Computed values

When three-coordinated Si defect (2 × Si, 1 × O neighbors) near the interface of Si(001) with a SiO2/HfO2 stack, SiO2 next to the Si (0.5 Å into the Si from interface 4, the lower (001) face of Si against SiO2, total charge 0, reaction: Si-H + H2S → Si-SH + H2) is calculated with HSE (remark: one path at one site in one model; the products have a lower arrangement; not checked against measurements), the final-state energy minus the summed energies of the separate neutral passivated site and gas-phase H2S molecule is 0.28 eV.